Crystal & Case & Functional & Remark & Result \\
\hline
Hf$_{0.75}$Zr$_{0.25}$O$_2$:Y (Pca2₁, 12.5% cation-site substitution, 3.12% of O sites vacant for charge balance) & zero external stress, single Hf$_{21}$Zr$_7$Y$_4$O$_{62}$ SQS cell, lowest-lying free (unconstrained) switching path found, 32-f.u. cell & r2SCAN+rVV10 & - & volume per cation site (at the transition state) 33.95 Å³; theoretical band gap (at the transition state) 4.37 eV \\
HfO$_2$:Gd (Pca2₁, 12.5% cation-site substitution, 3.12% of O sites vacant for charge balance) & in-plane cell vectors of the polar phase's (001) plane scaled by -2% biaxial strain, own orientation of lowest energy, one special quasi-random Hf$_{28}$Gd$_4$O$_{62}$ cell & r2SCAN+rVV10 & - & volume per cation site 33.84 Å³; mean in-plane stress (positive if tensile) -2.4 GPa \\
Hf$_{0.25}$Zr$_{0.75}$O$_2$:Gd (Pca2₁, 6.25% cation-site substitution, 1.56% of O sites vacant for charge balance) & cell relaxed to zero stress, single Zr$_{23}$Hf$_7$Gd$_2$O$_{63}$ SQS, all units switched together through Pbcm, oxygen penetrating the cation planes & r2SCAN+rVV10 & 4f levels left out & volume per cation site (at the transition state) 33.41 Å³; theoretical band gap (at the transition state) 3.82 eV \\
wurtzite-type ZnS with magnesium substituted on 50% of the cation sites & no applied stress, one quasirandom Zn$_{24}$Mg$_{24}$S$_{48}$ supercell, single-domain homogeneous reversal by way of the h-BN-type structure & r2SCAN+rVV10 & - & volume per cation site (at the transition state) 40.18 Å³; c/a ratio (at the transition state) 1.331; theoretical band gap (at the transition state) 2.29 eV \\
Li and Al co-doped wurtzite ZnO (16.7% and 16.7% of cation sites, respectively) & no applied stress, one quasirandom Zn$_{32}$Li$_8$Al$_8$O$_{48}$ supercell, single-domain homogeneous reversal by way of the h-BN-type structure & r2SCAN+rVV10 & - & volume per cation site (at the transition state) 21.48 Å³; c/a ratio (at the transition state) 1.311; theoretical band gap (at the transition state) 1.47 eV \\
wurtzite GaN with Li on 12.5% of the cation sites and P on 12.5% of the cation sites & stress-free, one quasi-random Ga36Li6P6N48 cell, lowest unconstrained path found for polarization reversal in 48 formula units & r2SCAN+rVV10 & - & volume per cation site (at the transition state) 22.42 Å³; c/a ratio (at the transition state) 1.633; theoretical band gap (at the transition state) 0.60 eV \\
Mg and W co-doped wurtzite GaN (12.5% and 4.17% of cation sites, respectively) & no applied stress, one quasirandom Ga$_{40}$Mg$_6$W$_2$N$_{48}$ supercell, single-domain homogeneous reversal by way of the h-BN-type structure & r2SCAN+rVV10 & - & volume per cation site (at the transition state) 22.45 Å³; c/a ratio (at the transition state) 1.389; theoretical band gap (at the transition state) 1.50 eV \\
non-polar orthorhombic (Pbcn) HfO2 with Ce on 12.5% of the cation sites & clamped to the polar phase's (001) plane at -2% biaxial strain, in its own lowest orientation, one quasi-random Hf28Ce4O64 cell & r2SCAN+rVV10 & - & volume per cation site 36.25 Å³; mean in-plane stress (positive if tensile) -3.0 GPa \\
Ba,W-codoped polar orthorhombic HfO$_2$ (Pca2₁) with 3.12% Ba and 3.12% W on the cation sites & zero stress, one Hf$_{30}$BaWO$_{64}$ special quasirandom structure (SQS) & r2SCAN+rVV10 & - & volume per cation site 33.61 Å³; mean polar displacement of the anions from their fluorite sites 0.283 Å \\
B1-phase GaN with Ca occupying 25% and Nb occupying 12.5% of cation sites & zero stress, one Ga$_{30}$Ca$_{12}$Nb$_6$N$_{48}$ special quasirandom structure (SQS) & r2SCAN+rVV10 & - & volume per cation site 23.11 Å³ \\
Hf$_{0.5}$Zr$_{0.5}$O$_2$:Sr (Pca2₁, 3.12% cation-site substitution, 1.56% of O sites vacant for charge balance) & (111) film biaxially strained by -2%, one Zr$_{16}$Hf$_{15}$SrO$_{63}$ SQS, P reversal in 32 f.u., lowest path found, path unconstrained & r2SCAN+rVV10 & - & volume per cation site (at the transition state) 33.27 Å³; theoretical band gap (at the transition state) 4.16 eV \\
Sr and Si co-doped wurtzite GaN (4.17% and 4.17% of cation sites, respectively) & no applied stress, one quasirandom Ga$_{44}$Sr$_2$Si$_2$N$_{48}$ supercell, single-domain homogeneous reversal by way of the h-BN-type structure & r2SCAN+rVV10 & - & volume per cation site (at the transition state) 22.59 Å³; c/a ratio (at the transition state) 1.409; theoretical band gap (at the transition state) 1.75 eV \\